When Tb2MgGe2 (210) (space group P4/mbm) is calculated with r2SCAN meta-GGA, the surface energy σ is 1.38 J m⁻².

When MgZn15Be16Se32 (space group I-4) is calculated with B3LYP, the calculated energy gap including spin-orbit interaction is 3.59 eV, the calculated density is 4.61 g/cm^3 and the formation energy ΔE_cp relative to the most competing phases is 20 meV/atom.

When MnFeGa2 (111) (space group P4/mmm) is calculated with r2SCAN meta-GGA, the r²SCAN ΔE_ads(O) is -0.299 eV.

When NaTbO2 (space group I41/amd) is calculated with rev-vdW-DF2, the calculated density is 6.43 g/cm^3 and the formation energy ΔE_cp relative to the most competing phases is -111 meV/atom.

When TlAs (201) (space group C2/m) is calculated with RPBE, the E_vac − E_F is 3.43 eV.

We ran r2SCAN meta-GGA on ZnBe3Se4 (space group I-42m) and found that its calculated density is 4.59 g/cm^3, its formation energy ΔE_cp relative to the most competing phases is 15 meV/atom and its cohesive energy per atom is 3.77 eV atom⁻¹.

We ran r2SCAN meta-GGA on the (001) surface of InGaSnO5 (space group P2/m) and found that its surface energy σ is 1.13 J m⁻².

We ran r2SCAN meta-GGA on La2Th2Ir6O19 (space group C2) (remark: the magnetic order is undecided) and found that its maximum local moment m_max is 0.51 μB, its saturation magnetization is 0.19 T, its Fermi-level spin polarization magnitude is 100 % and its min(E_non-FM) − E_FM is 6 meV per magnetic atom.

When Ba3SiO5 (space group I4/mcm) (gap: HSE06, wavelength: 589, thickness: 500) is calculated with r2SCAN with spin-orbit coupling, by independent particles and with the shift to HSE06's gap, the polarization anisotropy of the absorption onset with spin-orbit coupling is 0.08 eV, the optical absorption coefficient at 589 nm including spin-orbit coupling is 0 per μm, the upper limit of solar power conversion efficiency (PCE) for a 500 nm film with SOC included is 0.0 %, the electronic part of the relative permittivity at the IPA level with spin-orbit effects is 3.40 and the Abbe number including spin–orbit coupling is 46.9.

We ran r2SCAN with independent particles and HSE06's gap, where absorption reaches 1 per μm on Cd2Ge2AsP3 (space group C2) (gap: HSE06, wavelength: 589, thickness: 500) and found that its photon energy at which the absorption coefficient reaches 1 μm⁻¹ is 1.57 eV.

When perovskite LaYO3 is calculated with r2SCAN+rVV10, the calculated density is 6.05 g/cm^3, the formation energy ΔE_cp relative to the most competing phases is 12 meV/atom and the cohesive energy per atom is 7.24 eV atom⁻¹.

We ran r2SCAN meta-GGA on LiCaSb (100) (space group Pnma) and found that its surface energy σ is 0.77 J m⁻².